First-principles data

formula & space group & case & theory & remark & ΔE_sub [eV] \\
\hline
trigonal TiMo₇N₈ (titanium molybdenum nitride) & P3m1 & nitrogen-site fluorine (site 2 of 4), substitution level 1/16 & PBE & - & -0.15 \\
trigonal Zn₆SSe₅ & P3m1 & sulfur-site nitrogen, substitution level 1/4 & r²SCAN & - & 3.69 \\
tetragonal NaLiGaH₂ (sodium lithium gallium hydride) & I4mm & gallium-site silicon, substitution level 1/5 & PBE & - & 0.54 \\
orthorhombic CdB₄Sn & Pmmm & cadmium-site lithium, substitution level 1/4 & PET-OMAD-S (machine-learned potential) & - & -1.80 \\
hexagonal MoSeTe & P6₃mc & tellurium-site bismuth, substitution level 1/8 & vdW-DF & doubtful: it includes the strain energy of another functional's geometry & 1.35 \\
Tl & P63/mmc & In substituting for Tl, 1 in 36 & PET-OMat-S (machine-learned potential) & - & 0.04 \\
trigonal Sn₃N₄ (tin nitride) & P31c & tin-site germanium (site 1 of 2), substitution level 1/12 & SevenNet-0+D3(BJ) (machine-learned potential) & - & -0.59 \\
trigonal Co₂NiSi₆ (cobalt nickel silicide) & P3̄m1 & silicon-site antimony (next to 1 Co and 3 Ni), substitution level 1/24 & PBE & doubtful: it includes the strain energy of another functional's geometry & 1.77 \\
B1 LiH & - & lithium-site manganese, substitution level 1/27 & r²SCAN & - & 1.85 \\
orthorhombic GeSi₂N₄ & Imma & nitrogen-site carbon (next to 1 Ge and 3 Si), substitution level 1/16 & PBE+D3 & doubtful: it includes the strain energy of another functional's geometry & 3.74 \\
tetragonal ordered In₀.₅Al₀.₅P & P4̄m2 & aluminum-site silicon, substitution level 1/8 & MACE-MPA-0 (machine-learned potential) & - & 1.27 \\
ZrTiS4 & P-3m1 & Nb substituting for Zr, 1 in 4 & PET-OMat-S+D3(BJ) (machine-learned potential) & - & 1.56 \\
Mg3S2Se & P3m1 & Te substituting for S (site 2 of 2), 1 in 8 & LAK & doubtful: it includes the strain energy of another functional's geometry & 1.83 \\
TaNbN & P31m & O substituting for N (site 2 of 2), 1 in 9 & MACE-MPA-0 (machine-learned potential) & - & 0.21 \\
monoclinic In₂Ga₃Al₃N₈ (indium gallium aluminum nitride) & Pm & aluminum-site germanium (site 2 of 3), substitution level 1/6 & LDA & doubtful: it includes the strain energy of another functional's geometry & 3.69 \\
Ge2Si3 & C2/m & In substituting for Ge (next to 1 Ge and 3 Si), 1 in 12 & SevenNet-l3i5 (machine-learned potential) & - & 0.75 \\